Formula  Space group  System  Theory  Remark  Result
CaZrIr4Si4 (calcium zirconium iridium silicide)  P4/mmm  Ru dopant on an Ir site (RuIr), substituted fraction x = 1/12  HSE06  -  density of states within about 0.4 eV of the Fermi level 0.255 states/eV per atom
Cd3HgO4 (cadmium mercury oxide)  Pmn2_1  -  PBEsol  -  formation energy -0.82 eV per atom
RuSrTeO6  P312  -  HSE06  -  net magnetic moment 0.22 μB per atom
Fe2La2GeSi  P4mm  neutral Ge vacancy defect (VGe), 24-atom supercell  HSE06  -  density of states within about 0.4 eV of the Fermi level 0.621 states/eV per atom
Ga3Al2As5  I-4m2  (100) surface, 6.0 Å film  TM  doubtful: it includes the strain energy of another functional's geometry  surface energy 0.82 J/m²
BaCu2SnSe4  Ama2  Pb substituting for Sn, 1 in 4  r²SCAN+rVV10  -  calculated gap between filled and empty levels 0.387 eV
Y4SeS2  R-3m  (11-20) surface, 3.8 Å film  r2SCAN  -  surface energy 1.10 J/m²
Mg2MnI6 (magnesium manganese iodide)  P-31m  ultrathin sheet, layer number N = 1  rVV10  -  formation energy -1.09 eV per atom
intermetallic Pt5Pd2Zn  Pbam  Mn dopant on a Pt site (MnPt) (site 3 of 3), doped with 5% manganese  PBEsol  -  density of states within about 0.4 eV of the Fermi level 1.033 states/eV per atom; spin polarisation near the Fermi level 3.06 %; largest spin moment on one atom 3.703 μB
NpOS  P4/nmm  -  HSE12s  -  largest spin moment on one atom 2.731 μB
intermetallic EuMgAl3  F222  -  HSE06  -  density of states within about 0.4 eV of the Fermi level 0.238 states/eV per atom; spin polarisation near the Fermi level 4.34 %; largest spin moment on one atom 6.995 μB
intermetallic TaNbNi4Cu2  Pmm2  -  PBEsol  -  density of states within about 0.4 eV of the Fermi level 0.603 states/eV per atom; energy of mixing from NbNi2Cu and TaNi2Cu in the Pmmn structure 0.093 meV/atom
BaSrCrO4 (barium strontium chromium oxide)  P2_1/m  (110) facet, thickness t = 8.0 Å  HSE06  -  calculated band gap 2.77 eV
HgCd3Se2S2  Amm2  -  PBEsol  -  shear modulus (Hill average) 15.80 GPa; Young's modulus (Hill average) 43.34 GPa; highest zone-centre vibration of the computed cell 268.1 cm⁻¹; energy of mixing from Cd3HgS4 and Cd3HgSe4 in the Amm2 structure 5.742 meV/atom; Poisson's ratio (Hill average) 0.372; longitudinal speed of sound in a polycrystal 3.619 km/s
intermetallic PdCu2Al  F-43m  (110) facet, thickness t = 6.3 Å  PBEsol  -  work function 4.85 eV
NbFeP (niobium iron phosphide)  Pnma  -  PBEsol+SOC  -  density of states within about 0.4 eV of the Fermi level 0.505 states/eV per atom